{"compound": "bare Rh(111)", "system": "ordered monolayer of the alkyne C12H5F17 (R-C≡CH → RCC* + ½ H2, R = 1H,1H,2H,2H-perfluorodecyl), 3.22 molecules per nm², 2 per cell", "method": "r²SCAN+rVV10 on rev-vdW-DF2 geometries", "remark": "this kind of calculation missed its lab check; such changes were mostly too negative", "ΔWF upon coating [eV]": 0.10}
{"compound": "Si(110), with one H on each top Si atom", "system": "ordered monolayer of the alkene C8H8 (Si-H* + R-CH=CH2 → Si-CH2CH2R*, R = phenyl), 4.79 molecules per nm², 2 per cell", "method": "BEEF-vdW on rev-vdW-DF2 geometries", "remark": "this kind of calculation missed its lab check; such changes were mostly too negative", "coating-induced vacuum level shift without band bending [eV]": -0.56}
{"compound": "wurtzite ZnO, clean (10-10) surface", "system": "ordered monolayer of the carboxylic acid C12H24O3 (R-COOH → RCOO* + H*, R = 11-hydroxyundecyl, H* on a surface anion), grafting density 3.98 molecules/nm², 2 per simulation cell", "method": "rev-vdW-DF2", "remark": "this kind of calculation missed its lab check; such changes were mostly too negative", "coating-induced vacuum level shift without band bending [eV]": -1.26}
{"compound": "pristine Ta(110)", "system": "ordered monolayer of the phosphonic acid C7H9O3P (R-PO(OH)2 → RPO3H* + ½ H2, R = benzyl), grafting density 3.72 molecules/nm², 2 per simulation cell", "method": "BEEF-vdW on rev-vdW-DF2 geometries", "remark": "this kind of calculation missed its lab check; such changes were mostly too negative", "ΔWF upon coating [eV]": -2.15}
{"compound": "adsorbate-free RuAl(110)", "system": "ordered monolayer of the alcohol C8H18O (R-OH → RO* + ½ H2, R = octyl), grafting density 3.19 molecules/nm², 2 per simulation cell", "method": "r²SCAN+rVV10 on rev-vdW-DF2 geometries", "remark": "this kind of calculation missed its lab check; r2SCAN+rVV10's magnetism here may be an artefact; such changes were mostly too negative", "ΔWF upon coating [eV]": -1.57}
{"compound": "bare WC(0001), ending in W", "system": "ordered monolayer of the phosphonic acid C8H19O3P (R-PO(OH)2 → RPO3H* + ½ H2, R = octyl), grafting density 3.9 molecules/nm², 2 per simulation cell", "method": "optB88-vdW on rev-vdW-DF2 geometries", "remark": "this kind of calculation missed its lab check; such changes were mostly too negative; noisy by about 0.05 eV", "ΔWF upon coating [eV]": -2.69}
{"compound": "surface-hydroxylated alpha-Al₂O₃(0001) with bridged OH groups at an areal density of 15.3 nm⁻²", "system": "ordered monolayer of the aminosilane C16H34F3NSi (O-H* + R-SiMe2(NMe2) → O-SiMe2R* + HNMe2, R = 12,12,12-trifluorododecyl), grafting density 2.04 molecules/nm², 2 per simulation cell", "method": "BEEF-vdW on rev-vdW-DF2 geometries", "remark": "this kind of calculation missed its lab check; such changes were mostly too negative", "coating-induced vacuum level shift without band bending [eV]": 0.69}
{"compound": "pristine Au(111)", "system": "ordered monolayer of the amine C4H11N (R-NH2 → RNH2*, R = butyl), grafting density 4.58 molecules/nm², 1 per simulation cell", "method": "BEEF-vdW on rev-vdW-DF2 geometries", "remark": "this kind of calculation missed its lab check; such changes were mostly too negative; without the herringbone reconstruction", "ΔWF upon coating [eV]": -2.58}
{"compound": "bare Al(111)", "system": "ordered monolayer of the phosphonic acid C11H23O3P (R-PO(OH)2 → RPO3H* + ½ H2, R = undec-10-enyl), 4.15 molecules per nm², 2 per cell", "method": "optB88-vdW on rev-vdW-DF2 geometries", "remark": "this kind of calculation missed its lab check; such changes were mostly too negative; noisy by about 0.05 eV; a thicker slab binds a little more weakly", "ΔWF upon coating [eV]": -1.43}
{"compound": "bare rutile TiO2(110)", "system": "ordered monolayer of the sulfonic acid C10H5F17O3S (R-SO3H → RSO3* + H*, R = 1H,1H,2H,2H-perfluorodecyl, H* on a surface anion), 3.49 molecules per nm², 2 per cell", "method": "r²SCAN+rVV10 on rev-vdW-DF2 geometries", "remark": "this kind of calculation missed its lab check; sensitive to the slab's thickness; such changes were mostly too negative", "coating-induced vacuum level shift without band bending [eV]": 1.16}
{"compound": "adsorbate-free NiAl(110)", "system": "ordered monolayer of the sulfonic acid C6H6O3S (R-SO3H → RSO3* + ½ H2, R = phenyl), grafting density 4.33 molecules/nm², 2 per simulation cell", "method": "rev-vdW-DF2", "remark": "this kind of calculation missed its lab check; such changes were mostly too negative", "ΔWF upon coating [eV]": -2.69}
{"compound": "bare MgO(100)", "system": "ordered monolayer of the thiol C6H6S (R-SH → RS* + H*, R = phenyl, H* on a surface anion), 4.55 molecules per nm², 2 per cell", "method": "rev-vdW-DF2", "remark": "this kind of calculation missed its lab check; such changes were mostly too negative; protons moved, so the layer isn't quite the equation's product", "coating-induced vacuum level shift without band bending [eV]": 0.48}
{"compound": "bare CoSi2(111), ending in a Si-Co-Si trilayer", "system": "ordered monolayer of the phosphonic acid C8H19O3P (R-PO(OH)2 → RPO3H* + ½ H2, R = octyl), grafting density 4.1 molecules/nm², 2 per simulation cell", "method": "optB88-vdW on rev-vdW-DF2 geometries", "remark": "this kind of calculation missed its lab check; such changes were mostly too negative; noisy by about 0.05 eV; a packing that reacted further is lower, so the layer may not last; a proton has passed between the heads, so the equation gives their average form; includes a rearrangement of the surface", "ΔWF upon coating [eV]": -2.79}
{"compound": "bare AlN(10-10)", "system": "ordered monolayer of the thiol C6H5F9S (R-SH → RS* + H*, R = 1H,1H,2H,2H-perfluorohexyl, H* on a surface anion), 2.16 molecules per nm², 1 per cell", "method": "r²SCAN+rVV10 on rev-vdW-DF2 geometries", "remark": "this kind of calculation missed its lab check; such changes were mostly too negative", "coating-induced vacuum level shift without band bending [eV]": -0.16}
{"compound": "α-quartz SiO₂(0001) slab with a geminal hydroxyl coverage of 9.7 OH/nm²", "system": "ordered monolayer of the silanetriol C7H10O3Si (O-H* + R-Si(OH)3 → O-Si(OH)2R* + H2O, R = benzyl), grafting density 3.25 molecules/nm², 2 per simulation cell", "method": "rev-vdW-DF2", "remark": "this kind of calculation missed its lab check; such changes were mostly too negative; the silanes aren't cross-linked", "coating-induced vacuum level shift without band bending [eV]": -0.62}
{"compound": "adsorbate-free GaN(10-10)", "system": "ordered monolayer of the amine C8H19N (R-NH2 → RNH2*, R = octyl), grafting density 3.04 molecules/nm², 1 per simulation cell", "method": "r²SCAN+rVV10 on rev-vdW-DF2 geometries", "remark": "this kind of calculation missed its lab check; such changes were mostly too negative; protons moved, so the layer isn't quite the equation's product", "coating-induced vacuum level shift without band bending [eV]": -0.70}
{"compound": "pristine Ni(111)", "system": "ordered monolayer of the alcohol C4H10O (R-OH → RO* + ½ H2, R = butyl), grafting density 3.85 molecules/nm², 1 per simulation cell", "method": "r²SCAN+rVV10 on rev-vdW-DF2 geometries", "remark": "this kind of calculation missed its lab check; such changes were mostly too negative", "ΔWF upon coating [eV]": -1.45}
{"compound": "bare β-Ga₂O₃(010)", "system": "ordered monolayer of the thiol C6H6S (R-SH → RS* + H*, R = phenyl, H* on a surface anion), grafting density 1.46 molecules/nm², 1 per simulation cell", "method": "optB88-vdW on rev-vdW-DF2 geometries", "remark": "this kind of calculation missed its lab check; such changes were mostly too negative", "coating-induced vacuum level shift without band bending [eV]": -1.12}
{"compound": "adsorbate-free TiN(100)", "system": "ordered monolayer of C6H6O (R-OH → RO* + ½ H2, R = phenyl), grafting density 3.2 molecules/nm², 2 per simulation cell", "method": "BEEF-vdW on rev-vdW-DF2 geometries", "remark": "this kind of calculation missed its lab check; such changes were mostly too negative; a ring has leant over, and binds through its carbons", "ΔWF upon coating [eV]": 1.01}
{"compound": "pristine Cu(100)", "system": "ordered monolayer of the sulfonic acid C6H6O3S (R-SO3H → RSO3* + ½ H2, R = phenyl), grafting density 3.94 molecules/nm², 2 per simulation cell", "method": "BEEF-vdW on rev-vdW-DF2 geometries", "remark": "this kind of calculation missed its lab check; such changes were mostly too negative", "ΔWF upon coating [eV]": -1.82}
{"compound": "bare Ir(111)", "system": "ordered monolayer of the thiol C12H23F3S (R-SH → RS* + ½ H2, R = 12,12,12-trifluorododecyl), 4.49 molecules per nm², 2 per cell", "method": "optB88-vdW on rev-vdW-DF2 geometries", "remark": "this kind of calculation missed its lab check; such changes were mostly too negative; noisy by about 0.05 eV", "ΔWF upon coating [eV]": -0.23}
{"compound": "hexagonal 4H-SiC(0001) with one OH per top-layer Si", "system": "ordered monolayer of the silanetriol C6H7F9O3Si (O-H* + R-Si(OH)3 → O-Si(OH)2R* + H2O, R = 1H,1H,2H,2H-perfluorohexyl), grafting density 3.49 molecules/nm², 2 per simulation cell", "method": "optB88-vdW on rev-vdW-DF2 geometries", "remark": "this kind of calculation missed its lab check; on the hexagonally stacked one of this polytype's two terraces; such changes were mostly too negative; the silanes aren't cross-linked; the uncoated slab has two close forms, which differ in work function", "coating-induced vacuum level shift without band bending [eV]": 1.38}
{"compound": "pristine Pt(111)", "system": "ordered monolayer of the alkyne C14H26 (R-C≡CH → RCC* + ½ H2, R = dodecyl), grafting density 5 molecules/nm², 1 per simulation cell", "method": "rev-vdW-DF2", "remark": "this kind of calculation missed its lab check; such changes were mostly too negative", "ΔWF upon coating [eV]": -2.30}
{"compound": "pristine Ru(10-10)", "system": "ordered monolayer of the thiol C4H10S (R-SH → RS* + ½ H2, R = butyl), grafting density 3.49 molecules/nm², 2 per simulation cell", "method": "rev-vdW-DF2", "remark": "this kind of calculation missed its lab check; such changes were mostly too negative", "ΔWF upon coating [eV]": -1.35}